Within GGA-PBEsol, diffusion of nitrogen-site sulfur via nitrogen vacancies in θ-NTa (P-6m2) (path: the lowest for long-range travel within one plane) (remark: not checked against measurements) is found to have an activation energy for migration of 4.52 eV.
Germanium diffusion via vacancies in AlIr (Pm-3m) (substituting for Ir, as a complex with a vacant Ir site) was studied in PBEsol on r2SCAN geometries (remark: not checked against measurements; an upper bound; activation energies built on it missed their lab check), where its activation energy for migration in three dimensions equals 4.44 eV and its maximum saddle-point energy of the dopant-moving jumps, with the lowest dopant–vacancy pair as zero equals 1.11 eV.
Within HSE, Ag(i) diffusion in sinoite (N2OSi2) (path: the lowest for long-range travel along one line, charge +1) (remark: not checked against measurements) is found to have an activation energy for migration of 0.64 eV, a volume of migration, defined as +∂Em/∂p of 5.2 Å3, a ∂Em/∂ε_biax in the (001) plane, tensile strain positive of -82 meV/% and a strain derivative of the migration barrier for uniaxial stress along [100] (tensile strain positive) of 11 meV/%.
Zr migration by the vacancy mechanism in Ti2CN (I41/amd) (an ordered alloy, on Ti's site, paired with a vacancy of Ti) was studied in optB86b-vdW on r2SCAN geometries (remark: not checked against measurements; activation energies built on it missed their lab check), where its Em along [100] equals 4.67 eV, its Em (3D), upper bound equals 4.98 eV and its maximum saddle-point energy of the dopant-moving jumps, with the lowest dopant–vacancy pair as zero equals 4.22 eV.
Within HSE06 on r2SCAN geometries, nickel diffusion via vacancies in B2Hf (P6/mmm) (substituting for Hf, as a complex with a vacant Hf site) (remark: not checked against measurements; a lower path may be missing; a hybrid on so coarse a k-mesh is unreliable in a metal; activation energies built on it missed their lab check) is found to have a migration barrier within the (001) plane of 4.47 eV and a maximum saddle-point energy of the dopant-moving jumps, with the lowest dopant–vacancy pair as zero of 4.47 eV.
Within r²SCAN, diffusion of the pair of substitutional Zr and a vacancy on Ru sites along the Σ3 (111)[1-10] symmetric tilt grain boundary in CsCl-type RuAl (remark: not checked against measurements; the defect's lowest form includes an antisite, and might come apart) is found to have an Em along [1-10] of 3.06 eV, an Em along [11-2] of 3.06 eV, a lowest activation energy for migration along the boundary minus that in the bulk of 0.54 eV and a migration barrier in the easiest direction minus the bulk's, plus the segregation energy of -0.85 eV.
Within RPBE on r2SCAN geometries, calcium diffusion via vacancies in NiSi2 (Fm-3m) (substituting for Si, as a complex with a vacant Si site) (remark: not checked against measurements; activation energies built on it missed their lab check) is found to have an activation energy for migration in three dimensions of 1.81 eV and a maximum saddle-point energy of the dopant-moving jumps, with the lowest dopant–vacancy pair as zero of 1.81 eV.
Within RPBE on r2SCAN geometries, osmium diffusion via vacancies in CNb (Fm-3m) (substituting for Nb, as a complex with a vacant Nb site) (remark: not checked against measurements; the ideal crystal is unstable in this method; activation energies built on it missed their lab check) is found to have an activation energy for migration in three dimensions of 4.12 eV and a maximum saddle-point energy of the dopant-moving jumps, with the lowest dopant–vacancy pair as zero of 2.78 eV.
Within r²SCAN, diffusion of the pair of substitutional Mg and a vacancy on Si sites along the (131) twin boundary in C54 TiSi2 (a, b, c in order of increasing length) (remark: not checked against measurements) is found to have an Em along [10-1] of 1.66 eV, a migration energy in the plane, orthogonal to [10-1] of 2.48 eV, a lowest activation energy for migration along the boundary minus that in the bulk of 0.56 eV and a migration barrier in the easiest direction minus the bulk's, plus the segregation energy of -1.22 eV.
N migration by the interstitial mechanism in ZrSiO4 (I41/amd) (path: the lowest for long-range travel, charge +3) was studied in HSE (remark: not checked against measurements), where its activation energy for migration equals 2.66 eV, its volume of migration, defined as +∂Em/∂p equals 2.2 Å3, its ∂Em/∂ε_biax in the (001) plane, tensile strain positive equals 16 meV/%, its minimum strain derivative of the migration barrier over orientations, uniaxial stress along [100] (tensile strain positive) equals -25 meV/% and its max. dE_m/dε over orientations (uniaxial stress ∥ [100], tensile ε > 0) equals 40 meV/%.
Ag(i) diffusion in IrO2 (P4_2/mnm) was studied in optB86b-vdW on r2SCAN geometries (remark: not checked against measurements; a structure wasn't relaxed in its final electronic state), where its Em along [001] equals 0.05 eV, its activation energy for migration in three dimensions equals 2.48 eV and its transition-state solution energy of Ag, highest saddle, vs. elemental bulk Ag equals 5.73 eV.
Ar migration by the interstitial mechanism in rhombohedral LaAlO3 (R-3c) (path: the lowest for long-range travel, charge 0) was studied in r²SCAN (remark: not checked against measurements), where its activation energy for migration equals 1.00 eV.
diffusion of the pair of substitutional Ge and a vacancy on Al sites along the Σ5 (310)[001] symmetric tilt grain boundary in L12 Al3Sc was studied in r²SCAN (remark: not checked against measurements), where its Em along [001] equals 1.65 eV, its Em along [1-30] equals 2.42 eV, its lowest activation energy for migration along the boundary minus that in the bulk equals 0.43 eV and its migration barrier in the easiest direction minus the bulk's, plus the segregation energy equals -1.22 eV.
Within r²SCAN, cadmium diffusion via vacancies in B2Zr (P6/mmm) (substituting for Zr, as a complex with a vacant Zr site) (remark: not checked against measurements; activation energies built on it missed their lab check) is found to have a migration barrier within the (001) plane of 5.01 eV, an Em (3D), upper bound of 8.47 eV and a maximum saddle-point energy of the dopant-moving jumps, with the lowest dopant–vacancy pair as zero of 0.77 eV.
diffusion of the pair of substitutional P and a vacancy on Si sites along the Σ5 (310)[001] symmetric tilt grain boundary in fluorite CoSi2 was studied in GGA-PBEsol (remark: not checked against measurements; a lower path may exist), where its Em along [1-30] equals 2.83 eV.
Within PBEsol on r2SCAN geometries, palladium diffusion via vacancies in AlRh (Pm-3m) (substituting for Rh, as a complex with a vacant Rh site) (remark: not checked against measurements; an upper bound; activation energies built on it missed their lab check) is found to have an activation energy for migration in three dimensions of 3.51 eV and a maximum saddle-point energy of the dopant-moving jumps, with the lowest dopant–vacancy pair as zero of 2.82 eV.
Within r²SCAN, tin diffusion via vacancies in CMo (P-6m2) (substituting for Mo, as a complex with a vacant Mo site) (remark: not checked against measurements; activation energies built on it missed their lab check) is found to have a migration barrier within the (001) plane of 3.57 eV, an Em (3D), upper bound of 3.79 eV and a maximum saddle-point energy of the dopant-moving jumps, with the lowest dopant–vacancy pair as zero of 1.54 eV.
Silver diffusion via vacancies in N3Nb4 (I4/mmm) (substituting for Nb, as a complex with a vacant Nb site) was studied in RPBE on r2SCAN geometries (remark: not checked against measurements; activation energies built on it missed their lab check), where its migration barrier within the (001) plane equals 3.44 eV, its Em (3D), upper bound equals 4.19 eV and its maximum saddle-point energy of the dopant-moving jumps, with the lowest dopant–vacancy pair as zero equals 1.82 eV.
Within r²SCAN, gallium diffusion via vacancies in MoP (P-6m2) (substituting for P, as a complex with a vacant P site) (remark: not checked against measurements; activation energies built on it missed their lab check) is found to have a migration barrier within the (001) plane of 1.95 eV, an Em (3D), upper bound of 4.57 eV and a maximum saddle-point energy of the dopant-moving jumps, with the lowest dopant–vacancy pair as zero of 1.52 eV.
Au(i) diffusion in AlCTa2 (P6_3/mmc) was studied in optB86b-vdW on r2SCAN geometries (remark: not checked against measurements), where its migration barrier within the (001) plane equals 0.35 eV, its Em (3D), upper bound equals 11.31 eV and its transition-state solution energy of Au, highest saddle, vs. elemental bulk Au equals 1.62 eV.
Within r²SCAN, a surface Mo vacancy on C11b MoSi2(103) with Mo/Si termination (bulk-truncated surface) (remark: this method missed its lab check on pure metals' adatoms; may include the magnetism of the slab's underside; uses lower magnetic states in which it wasn't relaxed; this ideal face wouldn't be stable in equilibrium) is found to have a migration barrier parallel to [010] of 2.43 eV and an ETS − E(lowest metastable state) on the migration path along [010] of 1.85 eV.
Ga(i) diffusion in NNb (P-6m2) was studied in r²SCAN (remark: not checked against measurements), where its migration barrier within the (001) plane equals 2.34 eV, its Em (3D), upper bound equals 3.24 eV and its transition-state solution energy of Ga, highest saddle, vs. elemental bulk Ga equals 11.95 eV.
the NbSi2(11-20) surface Nb vacancy (C40, Nb/Si-terminated) (unreconstructed, termination with the lowest surface energy) was studied in GGA-PBEsol (remark: the same calculation in r2SCAN missed its lab check on pure metals' adatoms; a lower path may exist; may not be converged with the cell's size; this ideal face wouldn't be stable in equilibrium), where its migration barrier parallel to [001] equals 3.74 eV, its Ea of diffusion ∥ [001], formation energy included, stoichiometric crystal at 300 °C equals 4.12 eV, its migration barrier across [001] equals 2.23 eV and its Q⊥ (E_f + Em) for diffusion perpendicular to [001], stoichiometric crystal at 300 °C equals 2.61 eV.
Within GGA-PBEsol, diffusion of the pair of substitutional Cu and a vacancy on N sites along the Σ13 (510)[001] symmetric tilt grain boundary in rock-salt TiN (remark: not checked against measurements) is found to have an Em along [001] of 2.57 eV.
In(i) diffusion in B2Ta (P6/mmm) was studied in PBEsol on r2SCAN geometries (remark: not checked against measurements), where its migration barrier within the (001) plane equals 2.38 eV, its Em (3D), upper bound equals 4.97 eV, its transition-state solution energy of In, highest saddle, vs. elemental bulk In equals 15.00 eV, its E_int − E_min, with E_int for the true interstitial and E_min for the lowest-energy form, on a host site equals 0.70 eV and its migration barrier for purely interstitial diffusion, without occupying a host lattice site equals 4.29 eV.
Within RPBE on r2SCAN geometries, Sn(i) diffusion in N5Ta4 (I4/m) (remark: not checked against measurements) is found to have an Em along [001] of 4.62 eV, an Em (3D), upper bound of 5.06 eV and a transition-state solution energy of Sn, highest saddle, vs. elemental bulk Sn of 10.18 eV.
Within r²SCAN, Bi migration by the vacancy mechanism in Nb (Im-3m) (on Nb's site, paired with a vacancy of Nb) (remark: not checked against measurements) is found to have an activation energy for migration in three dimensions of 0.92 eV, a maximum saddle-point energy of the dopant-moving jumps, with the lowest dopant–vacancy pair as zero of 0.58 eV and a vacancy–solute binding energy, positive for attraction of 0.50 eV.
Osmium diffusion via vacancies in NV2 (P-31m) (V-site substitutional–vacancy pair, vacancy also on the V site) was studied in RPBE on r2SCAN geometries (remark: not checked against measurements; activation energies built on it missed their lab check), where its migration barrier within the (001) plane equals 2.81 eV, its Em (3D), upper bound equals 3.98 eV and its maximum saddle-point energy of the dopant-moving jumps, with the lowest dopant–vacancy pair as zero equals 2.81 eV.
Vanadium diffusion via vacancies in W (Pm-3n) (substituting for W, as a complex with a vacant W site) was studied in r²SCAN (remark: not checked against measurements), where its Em along [100] equals 2.86 eV, its Em (3D), upper bound equals 3.00 eV, its maximum saddle-point energy of the dopant-moving jumps, with the lowest dopant–vacancy pair as zero equals 2.49 eV and its vacancy–solute binding energy, positive for attraction equals -0.05 eV.
Ca(i) diffusion in anatase (O2Ti) (path: the lowest for long-range travel, charge +2) was studied in r²SCAN (remark: not checked against measurements), where its activation energy for migration equals 0.79 eV.
Ar(i) diffusion in GaP (path: the lowest for long-range travel, charge 0) was studied in HSE (remark: not checked against measurements), where its activation energy for migration equals 0.87 eV, its volume of migration, defined as +∂Em/∂p equals 3.1 Å3, its biaxial strain sensitivity of the activation energy for migration, (001) plane, tension positive, signed minimum over orientations equals -25 meV/%, its biaxial strain sensitivity of the activation energy for migration, (001) plane, tension positive, signed maximum over orientations equals -17 meV/%, its minimum strain derivative of the migration barrier over orientations, uniaxial stress along [110] (tensile strain positive) equals -65 meV/% and its max. dE_m/dε over orientations (uniaxial stress ∥ [110], tensile ε > 0) equals 48 meV/%.
Ir migration by the interstitial mechanism in V2AlC (P63/mmc) was studied in optB86b-vdW on r2SCAN geometries (remark: not checked against measurements), where its migration barrier within the (001) plane equals 0.18 eV, its Em (3D), upper bound equals 5.90 eV and its transition-state solution energy of Ir, highest saddle, vs. elemental bulk Ir equals 2.43 eV.